Calculations on STe₂ (No. 69) with HSE06+D3(BJ) (remark: doubtful) yield a DOS near EF (about ±0.4 eV) of 0.376 states/eV per atom.